Computed values

Calculations on orthorhombic Mn3Zn5 [Cmmm, no. 65] with r2SCAN yield a d ln M/d ln V of 0.63 and a bulk modulus of 91.3 GPa.

Calculations on trigonal Pd2SnS3 [P-3m1, no. 164] with r2SCAN yield an occupied S 3p band center relative to the Fermi level of -4.01 eV.

With r2SCAN, we obtain for tetragonal MnFeZn6 [P4/mmm, no. 123] a magnetization M of 0.70 μB/atom.

Calculations on hexagonal CrIr3 [P63/mmc, no. 194] with r2SCAN yield an absorption cross section per unit volume of a small sphere in water from 400 to 700 nm of 5.8 μm²/μm³ and an absorption cross section per unit volume of a small sphere in water from 700 to 1350 nm of 3.7 μm²/μm³.

With r2SCAN+rVV10, we obtain for triclinic BaAu2SnSeS3 [P1, no. 1] an EFG tensor eigenvalue V_zz for Se of -27.5 ×10²¹ V/m² and an EFG asymmetry parameter η at the Se site of 0.76.

With r2SCAN+rVV10 shifted to the HSE06 gap, we obtain for orthorhombic CsNdZnTe3 [Cmcm, no. 63] a RI (long-wavelength limit) of 2.54, a clamped-ion dielectric permittivity ε(∞) of 6.47, a refractive index at 589 nm of 2.90, an optical birefringence (λ → ∞) of 0.174, a double refraction for 589 nm light of 0.427 and a direct optical absorption onset E_onset at 1 μm⁻¹ of 2.17 eV.

Calculations on monoclinic CsSc(HPO4)2 [P21/c, no. 14] with r2SCAN yield a Cs 5p PDOS per atom integrated over occupied states of 6.0, a centre of gravity of the occupied Cs 5p states with respect to the top of the valence band of -5.99 eV, a Sc 3d PDOS per atom integrated over occupied states of 1.1, a centre of gravity of the occupied Sc 3d states with respect to the top of the valence band of -3.28 eV, a H 1s PDOS per atom integrated over occupied states of 0.3 and a centre of gravity of the occupied H 1s states with respect to the top of the valence band of -7.47 eV.

Calculations on monoclinic La3Al2VO9 [C2/m, no. 12] with HSE06 yield a theoretical lowest direct bandgap of 2.75 eV.

Calculations on orthorhombic Y4GeSi3 [Pmm2, no. 25] with r2SCAN yield an average QTAIM atomic volume of Y of 16.8 Å³, an average QTAIM atomic volume of Ge of 27.6 Å³ and an average QTAIM atomic volume of Si of 27.0 Å³.

With r2SCAN, we obtain for orthorhombic SrPtCu [Imma, no. 74] a d_NN(Cu–Cu) of 2.65 angstrom, a first-neighbor distance r(Pt–Cu) of 2.72 angstrom and a first-neighbor distance r(Sr–Cu) of 3.15 angstrom.

With r2SCAN, we obtain for Sc9In2Ga [P4/mmm] a volume of 22.5 Å³/atom.

Calculations on monoclinic Tl3Sc2VS6 [C2/m, no. 12] with r2SCAN yield an effective mass m_n* for electrons 4° away from [101] of 0.73 m_e, a b-axis electron effective mass of 2.2 m_e and an effective mass m_n* for electrons 6° away from [10−1] of 6.5 m_e.